Calculated properties

[scattering in proportion to the density of states in r²SCAN] orthorhombic Na₃Pb₂La₃Se₈ (space group C222), temperature: 300, doping: 18: Seebeck coefficient with 10¹⁸ electrons per cm³ at 300 K, with scattering in proportion to the density of states = -334 μV/K, Seebeck coefficient with 10¹⁸ holes per cm³ at 300 K, with scattering in proportion to the density of states = 452 μV/K
[scattering in proportion to the density of states in r²SCAN with spin-orbit coupling] orthorhombic ordered ZnSiAs₁.₅P₀.₅ (space group Fmm2), temperature: 300, doping: 18: Seebeck coefficient with 10¹⁸ electrons per cm³ at 300 K, with scattering in proportion to the density of states = -242 μV/K, Seebeck coefficient with 10¹⁸ holes per cm³ at 300 K, with scattering in proportion to the density of states = 334 μV/K
[scattering in proportion to the density of states in r²SCAN with spin-orbit coupling] cubic Cs₂TlSbBr₆ (space group Fm3̄m), temperature: 300, doping: 18: Seebeck coefficient with 10¹⁸ electrons per cm³ at 300 K, with scattering in proportion to the density of states = -214 μV/K, Seebeck coefficient with 10¹⁸ holes per cm³ at 300 K, with scattering in proportion to the density of states = 191 μV/K